Simulation summary

Crystal, Symmetry, Method, Result
tetragonal Sc2NiAg, P4/mmm, r²SCAN, unscreened plasma energy of free electrons 5.58 eV; lowest plasmon 11.80 eV; plasmonic quality −ε1/ε2 at 633 nm 0.21; sunlight absorbed by an opaque piece 41 %; daylight through a 10 nm film 50 %; width of hyperbolic range 0.00 eV
orthorhombic La3Pd3Ge, Imm2, r²SCAN, unscreened plasma energy of free electrons 2.76 eV; least unscreened plasma energy over polarisations 2.23 eV; lowest plasmon 11.10 eV; plasmonic quality −ε1/ε2 at 633 nm 0.33; sunlight absorbed by an opaque piece 43 %; daylight through a 10 nm film 32 %
hexagonal La2Ni, P-62m, r²SCAN, unscreened plasma energy of free electrons 3.05 eV; least unscreened plasma energy over polarisations 2.83 eV; lowest plasmon 8.77 eV; plasmonic quality −ε1/ε2 at 633 nm 0.00; sunlight absorbed by an opaque piece 39 %; daylight through a 10 nm film 21 %
tetragonal ZrAs2, P4/nmm, r²SCAN, unscreened plasma energy of free electrons 5.26 eV; least unscreened plasma energy over polarisations 2.46 eV; lowest plasmon 18.69 eV; sunlight absorbed by an opaque piece 45 %; daylight through a 10 nm film 20 %; width of hyperbolic range 0.25 eV
monoclinic La2NiGe, P21/m, r²SCAN, unscreened plasma energy of free electrons 2.13 eV; least unscreened plasma energy over polarisations 1.82 eV; lowest plasmon 12.10 eV; sunlight absorbed by an opaque piece 48 %; daylight through a 10 nm film 27 %; width of hyperbolic range 0.00 eV
hexagonal TaRhZn, P63/mmc, r²SCAN, unscreened plasma energy of free electrons 5.82 eV; least unscreened plasma energy over polarisations 5.09 eV; lowest plasmon 17.63 eV; plasmonic quality −ε1/ε2 at 633 nm 0.03; sunlight absorbed by an opaque piece 38 %; daylight through a 10 nm film 18 %
tetragonal BaPdZn2Ga, P4/mmm, r²SCAN, unscreened plasma energy of free electrons 3.79 eV; least unscreened plasma energy over polarisations 3.45 eV; lowest plasmon 10.89 eV; sunlight absorbed by an opaque piece 47 %; daylight through a 10 nm film 20 %; width of hyperbolic range 0.00 eV
YZrCu, Cmcm, r²SCAN, unscreened plasma energy of free electrons 3.28 eV; least unscreened plasma energy over polarisations 1.96 eV; lowest plasmon 13.58 eV; plasmonic quality −ε1/ε2 at 633 nm 0.06; sunlight absorbed by an opaque piece 42 %; daylight through a 10 nm film 24 %